* substitutional N on an O site near the amorphous HfO2/amorphous InGa3Zn2O8 interface, at a depth of 1.9 Å in amorphous HfO2 from interface 1, with 3 Hf and 1 Zn nearest neighbors: TASK (remark: one site in one model; a metastable level in HSE06; includes a wider rearrangement of the stack; the same calculation in HSE06 missed its lab check) +2/+1 trap level above the valence band edge of amorphous InGa3Zn2O8 1.42 eV, +1/0 trap level above the valence band edge of amorphous InGa3Zn2O8 1.94 eV